Calculated properties

Task: estimate the DFT (PBE) result for Ru3Sb (Pmmn, orthorhombic).
Answer: lowest optical phonon at the zone centre (negative if imaginary) 84.36 cm⁻¹

Q: What does MACE-MPA-0+D3(BJ) (machine-learned potential) give for ScInAl2O6 (Cm, monoclinic)?
A: The lowest optical phonon at the zone centre (negative if imaginary) is 94.65 cm⁻¹.

Q: What does DFT-LDA give for AlB2-type HfB2 (P6/mmm) (+1.6% biaxial strain in the (0001) plane)?
A: The lowest optical phonon at the zone centre (negative if imaginary) is 454.5 cm⁻¹.

Q: What does PET-OMat-S (machine-learned potential) give for half-Heusler NbFeBi (F-43m, cubic)?
A: The lowest optical phonon at the zone centre (negative if imaginary) is 175.1 cm⁻¹.

Task: estimate the rev-vdW-DF2 result for W2SSeTe2 (P3m1, trigonal) (+1.5% biaxial strain in the (0001) plane).
Answer: lowest optical phonon at the zone centre (negative if imaginary) 23.08 cm⁻¹

Q: What does MACE-MPA-0 (machine-learned potential) give for Ca6AuSiN2 (Fm-3m)?
A: The lowest optical phonon at the zone centre (negative if imaginary) is 16.95 cm⁻¹.

Task: estimate the SevenNet-l3i5 (machine-learned potential) result for Ca2SrZr3O9 (P4/mmm, tetragonal).
Answer: lowest optical phonon at the zone centre (negative if imaginary) -163.0 cm⁻¹

Q: What does DFT (PBE) give for YAlO3 (R-3c, rhombohedral)?
A: The lowest optical phonon at the zone centre (negative if imaginary) is 17.24 cm⁻¹.

Q: What does SevenNet-l3i5 (machine-learned potential) give for NiCuAl2 (Cmmm, orthorhombic)?
A: The lowest optical phonon at the zone centre (negative if imaginary) is -72.32 cm⁻¹.

Q: What does PET-OMat-S (machine-learned potential) give for InGaAl5As7 (Cm, monoclinic)?
A: The lowest optical phonon at the zone centre (negative if imaginary) is 50.06 cm⁻¹.

Q: What does PET-OMat-S (machine-learned potential) give for YIn4N5 (I4/mmm, tetragonal) (on the lattice of YSc4N5)?
A: The lowest optical phonon at the zone centre (negative if imaginary) is 85.58 cm⁻¹.

Task: estimate the MACE-MPA-0 (machine-learned potential) result for MoSnS4 (P-4m2, tetragonal) (remark: doubtful).
Answer: lowest optical phonon at the zone centre (negative if imaginary) 70.97 cm⁻¹

As measured, unstrained BeO (P63mc) has an electronic permittivity of 3 (optical dielectric constant).
Task: estimate the DFT (PBEsol) result for wurtzite BeO (-1% biaxial strain in the (0001) plane).
Answer: lowest optical phonon at the zone centre (negative if imaginary) 320.9 cm⁻¹ and mean electronic relative permittivity 3.122

Q: What does r2SCAN meta-GGA give for cooperite (PtS) (+3.6% shear strain between [110] and [001])?
A: The lowest optical phonon at the zone centre (negative if imaginary) is 107.8 cm⁻¹.

Task: estimate the SevenNet-l3i5 (machine-learned potential) result for GeSi3 (Fmm2, orthorhombic) (-1.5% uniaxial strain along [001], other dimensions held).
Answer: lowest optical phonon at the zone centre (negative if imaginary) 150.3 cm⁻¹

In the lab, unstrained AlN (P63mc) shows a refractive index of 2.11 (at 1550 nm, 300 K). In the lab, unstrained AlN (zinc blende, F-43m) shows an electronic permittivity of 4.2.
Task: estimate the DFT (PBE) result for AlN (F-43m) (+1.5% uniaxial strain along [111], other dimensions held).
Answer: lowest optical phonon at the zone centre (negative if imaginary) 620.8 cm⁻¹, mean electronic relative permittivity 4.617, long-wavelength refractive index (mean over directions) 2.149 and birefringence (extraordinary less ordinary index) 0.012